Task: estimate the PET-OMAD-S (machine-learned potential) result for InIr2Mg (space group No. 225).
Answer: E_f -0.20 eV per atom

Task: estimate the r2SCAN result for AlCuTi2 (space group No. 123).
Answer: E_f -0.25 eV per atom

Experimentally, Mo2C (phase not stated) has a formation enthalpy of -10.9 kcal/mol (298 K).
Q: What does r2SCAN give for dimolybdenum carbide (space group No. 162)?
A: The E_f is -0.15 eV per atom.

Q: What does PBEsol give for AlInScSn (space group No. 47)?
A: The E_f is -0.35 eV per atom.

Q: What does PET-MAD-S 1.6 (machine-learned potential) give for Pb5Se6Sn (space group No. 164)?
A: The E_f is -0.64 eV per atom.

Q: What does PBEsol give for Al3C (space group No. 166)?
A: The E_f is 0.01 eV per atom.

Task: estimate the MS1 result for CNb2Sb MAX phase (space group No. 194).
Answer: E_f -0.44 eV per atom

Task: estimate the RPA@r²SCAN result for Au2InSb (space group No. 166).
Answer: E_f -0.03 eV per atom

Q: What does r²SCAN+rVV10 give for GeS2Sb2Te2 (space group No. 160)?
A: The E_f is -0.18 eV per atom.

Task: estimate the vdW-DF2 result for Sr2AuO2Br (space group R-3m).
Answer: E_f -2.41 eV per atom

Task: estimate the BEEF-vdW result for La3OY (space group No. 221).
Answer: E_f -1.17 eV per atom

Task: estimate the rVV10 result for HfS4Se4Sn2Ti (space group No. 1) (remark: doubtful: it relaxed to a cell whose proportions differ from the given one's by over 8%).
Answer: E_f -0.83 eV per atom

Task: estimate the LDA result for BaK2MgP2 (space group No. 115) (remark: doubtful: it includes the strain energy of another functional's geometry).
Answer: E_f -0.53 eV per atom

Q: What does PBEsol give for Sr2SeH2 (space group P-3m1)?
A: The E_f is -1.15 eV per atom.

Q: What does r2SCAN give for SrZn2O3 (space group Immm)?
A: The E_f is -2.09 eV per atom.

Q: What does WC give for Al5As2P3 (space group No. 44) (remark: doubtful: it includes the strain energy of another functional's geometry)?
A: The E_f is -0.54 eV per atom.